Computed values

* (0001) surface of fluorinated α-Al₂O₃, 10.2 F atoms/nm², reaction Al(hfac)2* + F* → Al vacancy + AlF(hfac)2(g) at a top Al atom (originally bonded to 3 F and 3 O), in a rebuilt form of the surface, 1.37 nm² cell: ωB97M-V//r²SCAN+rVV10 (remark: not checked against measurements; a state may be metastable; the starting site has a lower form; the surface has many rebuilt forms, and lower ones may exist) desorption energy of the etching product 4.82 eV
* HfF₄(100) slab, reaction Hf(TMEDA)* + 4 F* → Hf vacancy + HfF4(TMEDA)(g) (TMEDA = tetramethylethylenediamine) at a top Hf atom (originally bonded to 6 F), 1.52 nm² cell: rev-vdW-DF2//r²SCAN+rVV10 (remark: not checked against measurements) desorption energy of the etching product 2.32 eV
* ScF3(100) at its sixfold site, reaction Sc(acac)* + 2 F* → Sc vacancy + ScF2(acac)(g) at a top Sc atom (originally bonded to 6 F), 1.62 nm² cell: r²SCAN+rVV10 (remark: not checked against measurements; includes a rearrangement of the surface; the vacancy's form may be peculiar to r2SCAN+rVV10) desorption energy of the etching product 4.54 eV
* Ag(111) with an adatom, reaction AgI(PMe3)* → AgI(PMe3)(g) at the added Ag atom (originally bonded to 3 Ag), 1.80 nm² cell: rev-vdW-DF2//r²SCAN+rVV10 (remark: not checked against measurements) desorption energy of the etching product 1.72 eV
* α-AlF3(01-12) at its fivefold site, reaction Al(CH3)2* + F* → Al vacancy + AlF(CH3)2(g) at a top Al atom (originally bonded to 5 F), 1.92 nm² cell: rev-vdW-DF2//r²SCAN+rVV10 (remark: not checked against measurements) desorption energy of the etching product 2.63 eV
* fluorinated monoclinic HfO2(-111), with 18.3 F per nm², reaction Hf(CH3COO)* + 3 F* → Hf vacancy + HfF3(CH3COO)(g) at a top Hf atom (originally bonded to already come out onto the surface, 6.3 Å from its site, and has 6 F), in a rebuilt form of the surface, 1.31 nm² cell: ωB97M-V//r²SCAN+rVV10 (remark: not checked against measurements; a state may be metastable; the surface has many rebuilt forms, and lower ones may exist; the surface is metastable, as it has a lower form) desorption energy of the etching product 3.33 eV
* clean β-Ga₂O₃(010), reaction GaCl3(NH3)2* + 3 H* (on O) → Ga vacancy holding 3 H + GaCl3(NH3)2(g) at a top Ga atom (originally bonded to 3 O), 1.37 nm² cell: rev-vdW-DF2//r²SCAN+rVV10 (remark: not checked against measurements; a state may be metastable; the surface is metastable, as it has a lower form) desorption energy of the etching product 2.97 eV
* ZnF₂(110) slab, reaction ZnI2* → Zn vacancy + ZnI2(g) at a top Zn atom (originally bonded to 5 F), 1.65 nm² cell: ωB97M-V//r²SCAN+rVV10 (remark: not checked against measurements; a state may be metastable) desorption energy of the etching product 2.66 eV
* fluorinated rutile SnO₂(110) surface with F coverage of 9.3 nm⁻², reaction Sn(acac)4* → Sn vacancy + Sn(acac)4(g) at a top Sn atom (originally bonded to 5 O and 1 F), 1.29 nm² cell: RPBE//r²SCAN+rVV10 (remark: not checked against measurements; a state may be metastable; crowded by its periodic images; sensitive to the slab's thickness) desorption energy of the etching product 0.71 eV
* MgF₂(110) slab, reaction Mg(CO)* + 2 F* → Mg vacancy + MgF2(CO)(g) at a top Mg atom (originally bonded to 5 F), 1.58 nm² cell: RPBE//r²SCAN+rVV10 (remark: not checked against measurements) desorption energy of the etching product 4.24 eV
* HfF₄(100) + 1 HfF₄ unit, reaction Hf(CH3)3* + F* → HfF(CH3)3(g) at the added Hf atom (originally bonded to 6 F), 1.52 nm² cell: rev-vdW-DF2//r²SCAN+rVV10 (remark: not checked against measurements) desorption energy of the etching product 1.33 eV
* NiCl₂(101̄4) slab, reaction NiH* + Cl* → Ni vacancy + NiHCl(g) at a top Ni atom (originally bonded to 5 Cl), 1.44 nm² cell: rev-vdW-DF2//r²SCAN+rVV10 (remark: not checked against measurements; a state may be metastable) desorption energy of the etching product 2.90 eV
* (111)-oriented bixbyite In₂O₃ with a clean surface, reaction InCl3(N2H4)* + 3 H* (on O) → In vacancy holding 3 H + InCl3(N2H4)(g) at a top In atom (originally bonded to 5 O), 1.78 nm² cell: RPBE//r²SCAN+rVV10 (remark: not checked against measurements; a state may be metastable; the last uptake includes an O atom's return to its site) desorption energy of the etching product 1.07 eV
* fluorine-passivated wurtzite ZnO(101̄0) with 11.9 fluorine atoms per nm², reaction Zn(NH2)* + F* → Zn vacancy + ZnF(NH2)(g) at a top Zn atom (originally bonded to 4 F and 1 O), 1.34 nm² cell: ωB97M-V//r²SCAN+rVV10 (remark: not checked against measurements; the surface is metastable, as it has a lower form) desorption energy of the etching product 3.15 eV
* AlOF in amorphous form, reaction Al(HCOO)* + 2 F* → Al vacancy + AlF2(HCOO)(g) at a top Al atom (originally bonded to 4 F and 2 O), in a rebuilt form of the surface, 1.39 nm² cell: RPBE//r²SCAN+rVV10 (remark: not checked against measurements; one site of one small amorphous model) desorption energy of the etching product 3.24 eV
* CaF₂(111) slab, reaction Ca(CH3COO)* + F* → Ca vacancy + CaF(CH3COO)(g) at a top Ca atom (originally bonded to 7 F), 1.52 nm² cell: r²SCAN+rVV10 (remark: not checked against measurements) desorption energy of the etching product 5.99 eV
* β-ZrF₄(100) with one added ZrF₄ unit, reaction Zr(CH3)* + 3 F* → ZrF3(CH3)(g) at the added Zr atom (originally bonded to 6 F), 1.54 nm² cell: rev-vdW-DF2//r²SCAN+rVV10 (remark: not checked against measurements) desorption energy of the etching product 1.30 eV
* CoCl₂(101̄4) slab, reaction Co(NH3)* + 2 Cl* → Co vacancy + CoCl2(NH3)(g) at a top Co atom (originally bonded to 5 Cl), 1.49 nm² cell: RPBE//r²SCAN+rVV10 (remark: not checked against measurements) desorption energy of the etching product 0.58 eV
* MgCl₂(101̄4) slab, reaction Mg(TMEDA)* + 2 Cl* → Mg vacancy + MgCl2(TMEDA)(g) (TMEDA = tetramethylethylenediamine) at a top Mg atom (originally bonded to 5 Cl), 1.56 nm² cell: ωB97M-V//r²SCAN+rVV10 (remark: not checked against measurements) desorption energy of the etching product 2.79 eV
* fluorinated bixbyite Y2O3(111), with 3.1 F per nm², reaction Y(hfac)2* + F* → Y vacancy + YF(hfac)2(g) at a top Y atom (originally bonded to 3 O and 3 F), 1.94 nm² cell: ωB97M-V//r²SCAN+rVV10 (remark: not checked against measurements; a state may be metastable) desorption energy of the etching product 7.77 eV
* fluorine-terminated m-ZrO₂(1̄11) with a F surface density of 18.0 nm⁻², reaction Zr(hfac)* + 3 F* → Zr vacancy + ZrF3(hfac)(g) at a top Zr atom (originally bonded to already come out onto the surface, 6.4 Å from its site, and has 6 F), in a rebuilt form of the surface, 1.33 nm² cell: HSE06-D3(BJ)//r²SCAN+rVV10 (remark: not checked against measurements; the surface has many rebuilt forms, and lower ones may exist; the surface is metastable, as it has a lower form) desorption energy of the etching product 2.74 eV
* GaF₃(011̄2) at its fivefold site, reaction Ga(NH3)2* + 3 F* → Ga vacancy + GaF3(NH3)2(g) at a top Ga atom (originally bonded to 5 F), 2.01 nm² cell: r²SCAN+rVV10 (remark: not checked against measurements; a state may be metastable) desorption energy of the etching product 4.92 eV
* Co(0001) (one adatom), reaction CoCl2(PMe3)* → CoCl2(PMe3)(g) at the added Co atom (originally bonded to 3 Co), 1.31 nm² cell: rev-vdW-DF2//r²SCAN+rVV10 (remark: not checked against measurements; a state may be metastable; another spin state is close in energy) desorption energy of the etching product 3.39 eV
* LaF3(0001), reaction La(SCH3)* + 2 F* → La vacancy + LaF2(SCH3)(g) at a top La atom (originally bonded to 9 F), 1.33 nm² cell: RPBE//r²SCAN+rVV10 (remark: not checked against measurements) desorption energy of the etching product 3.07 eV